With LAK on r2SCAN geometries, we obtain for an In atom (neighbours O at 2.13, 2.14 and 2.32 Å; nearest metal Zn at 2.88 Å; 2.36 Å from the defect) with the most spin in its sphere at an O vacancy holding one H (charge 0; as H on metal; the missing O was bonded to 3 In and 1 Zn; nearest metals Zn at 1.8 Å, In at 2.2 Å, In at 2.4 Å, In at 2.4 Å and Ga at 3.7 Å) in amorphous InGaZnO4 (a-InGaZnO4) (remark: a learned potential made the glass; it may ionize in a larger cell; this form is never the stable one in HSE06) an atomic s spin population ρs in the PAW sphere of 0.210 electrons, an α minus β p-electron population in the atom's PAW sphere of 0.065 electrons and a spin-up minus spin-down d occupation in the atom's PAW sphere of -0.007 electrons.

Calculations on an In atom (neighbours O at 2.07, 2.08, 2.13, 2.14 and 2.18 Å; nearest metal Zn at 2.82 Å; 5.03 Å from the defect) at an O vacancy holding one H (charge 0; as H on metal; the missing O was bonded to 2 In and 1 Zn; nearest metals Zn at 2.0 Å, In at 2.1 Å, In at 2.6 Å, Zn at 2.8 Å and Zn at 3.0 Å) in a-InZnO (In:Zn = 1:5) with LAK on r2SCAN geometries (remark: a learned potential made the glass; it may ionize in a larger cell; this form is never the stable one in HSE06) yield an atomic s spin population ρs in the PAW sphere of 0.003 electrons, an α minus β p-electron population in the atom's PAW sphere of 0.003 electrons and a spin-up minus spin-down d occupation in the atom's PAW sphere of 0.001 electrons.

Calculations on an In atom (neighbours O at 2.03, 2.15, 2.19 and 2.26 Å; H at 1.78 Å; nearest metal Zn at 3.00 Å; 1.78 Å from the defect) at an O vacancy with one H 2.5 Å away (charge 0; as H on metal; the missing O was bonded to 1 In, 1 Ga and 2 Zn; the metals nearest to the vacant site are Ga at 1.8 Å, Zn at 2.1 Å, In at 2.4 Å, Zn at 2.5 Å and Ga at 3.3 Å) in amorphous multicomponent oxide with In, Ga and Zn cations in a mole ratio of 1:1:4 with DFT-r2SCAN (remark: a learned potential made the glass; this form is never the stable one in HSE06) yield an atomic s spin population ρs in the PAW sphere of -0.002 electrons, an α minus β p-electron population in the atom's PAW sphere of 0.001 electrons and a spin-up minus spin-down d occupation in the atom's PAW sphere of 0.004 electrons.

Calculations on an O atom (neighbours Ga at 1.89 Å (which has 5 O), Ga at 1.90 Å (3 O), In at 2.16 Å (6 O), Zn at 2.32 Å (5 O); 3.0 Å from the defect) at an O vacancy with one H 2.3 Å away (charge 0; as H on metal; the missing O was bonded to 1 Ga and 2 Zn; the metals nearest to the vacant site are Ga at 1.7 Å, Zn at 1.8 Å, Zn at 2.2 Å, Zn at 2.6 Å and Ga at 3.2 Å) in amorphous multicomponent oxide with In, Ga and Zn cations in a mole ratio of 1:3:6 with DFT-r2SCAN (remark: a learned potential made the glass; this form is never the stable one in HSE06) yield an atomic s spin population ρs in the PAW sphere of 0.004 electrons and an α minus β p-electron population in the atom's PAW sphere of 0.032 electrons.

With DFT-r2SCAN, we obtain for an In atom (neighbours O at 2.07, 2.11, 2.12, 2.16 and 2.18 Å; nearest metal Zn at 3.00 Å; 5.28 Å from the defect) at an O vacancy holding one H (charge 0; as H on metal; the missing O was bonded to 2 Ga and 1 Zn; nearest metals Ga at 1.7 Å, Zn at 1.9 Å, Ga at 2.3 Å, Zn at 3.0 Å and In at 3.4 Å) in amorphous multicomponent oxide with In, Ga and Zn cations in a mole ratio of 2:1:2 (remark: a learned potential made the glass; it may ionize in a larger cell; this form is never the stable one in HSE06) an atomic s spin population ρs in the PAW sphere of 0.007 electrons, an α minus β p-electron population in the atom's PAW sphere of 0.003 electrons and a spin-up minus spin-down d occupation in the atom's PAW sphere of 0.001 electrons.

Calculations on a Zn atom (neighbours O at 1.87, 1.90 and 2.05 Å; nearest metal In at 2.78 Å; 2.41 Å from the defect) at an O vacancy holding one H (charge 0; as H on metal; the missing O was bonded to 1 In, 1 Ga and 2 Zn; nearest metals In at 1.6 Å, Zn at 2.3 Å, Zn at 2.4 Å, Ga at 2.4 Å and Ga at 3.5 Å) in amorphous multicomponent oxide with In, Ga and Zn cations in a mole ratio of 1:1:2 with DFT-r2SCAN (remark: a learned potential made the glass; this form is never the stable one in HSE06) yield an atomic s spin population ρs in the PAW sphere of 0.020 electrons, an α minus β p-electron population in the atom's PAW sphere of 0.036 electrons and a spin-up minus spin-down d occupation in the atom's PAW sphere of 0.021 electrons.

With LAK on r2SCAN geometries, we obtain for an H atom (neighbours Ga at 1.55 Å (which has 3 O), Zn at 1.98 Å (4 O); nearest O at 2.41 and 2.62 Å) at an O vacancy with one H 2.1 Å away (charge 0; as H on metal; the missing O was bonded to 2 In, 1 Ga and 1 Zn; the metals nearest to the vacant site are In at 1.7 Å, In at 1.8 Å, Ga at 2.5 Å, Zn at 2.6 Å and Zn at 3.2 Å) in amorphous multicomponent oxide with In, Ga and Zn cations in a mole ratio of 2:1:3 (remark: a learned potential made the glass; this form is never the stable one in HSE06) an atomic s spin population ρs in the PAW sphere of 0.009 electrons.

Calculations on a Ga atom (neighbours O at 1.83, 1.85, 1.93, 1.99 and 2.18 Å; nearest metal Zn at 2.94 Å; 4.87 Å from the defect) at an O vacancy holding one H (charge 0; as H on metal; the missing O was bonded to 3 Ga; nearest metals Ga at 1.9 Å, Ga at 2.0 Å, Ga at 2.4 Å, Zn at 2.9 Å and Zn at 3.4 Å) in a-GaZnO (Ga:Zn = 1:1) with HSE06 on r2SCAN geometries (remark: a learned potential made the glass; it may ionize in a larger cell; this form is never the stable one in HSE06) yield an atomic s spin population ρs in the PAW sphere of 0.003 electrons, an α minus β p-electron population in the atom's PAW sphere of 0.001 electrons and a spin-up minus spin-down d occupation in the atom's PAW sphere of 0.000 electrons.